DFT results

crystal; symmetry; case; functional; remark; result
ordered Mg0.5Zn0.5Se; P-4m2; P incorporated on the Zn sublattice, atomically ordered alloy; HSE06; -; most positive stable charge 3 e
zircon-type ZrSiO4; -; B incorporated on the Zr sublattice; HSE06; not checked against measurements; "most positive stable charge 3 e; lower limit of the stable charge states -1 e"
ordered In0.25Al0.75As; P-43m; Sr incorporated on the In sublattice, atomically ordered alloy; r2SCAN with HSE06 band edges; "a further charge may be stable; this method missed its lab check"; "most positive stable charge 0.00 e; lower limit of the stable charge states -1 e"
ordered In0.25Al0.75P; P-43m; Na incorporated on the Al sublattice, atomically ordered alloy; DD-RSH-CAM; a charge may not be stable; most positive stable charge 4 e
ordered Hf0.5Zr0.5O2; P-1; P incorporated on the O sublattice, ordered alloy, Wyckoff 2i, site environment 1 Hf + 2 Zr + 1 O, d_avg = 2.20 Å; r2SCAN with HSE06 band edges; this method missed its lab check; most positive stable charge 7 e